- SSeV (No. 156), -1% biaxial strain parallel to (0001): PBE+D3(BJ) density of states within about 0.4 eV of the Fermi level 0.526 states/eV per atom, spin polarisation near the Fermi level -12.82 %, largest spin moment on one atom 0.746 μB, energy relative to the unstrained cell 2.221 meV/atom, mean in-plane stress, positive in tension -1.938 GPa
- Ba<sub>2</sub>O<sub>6</sub>SeZn (No. 225), keeping the Ba<sub>2</sub>ZnTeO<sub>6</sub> lattice: MACE-MPA-0 (machine-learned potential) lowest optical phonon at the zone centre (negative if imaginary) -33.11 cm⁻¹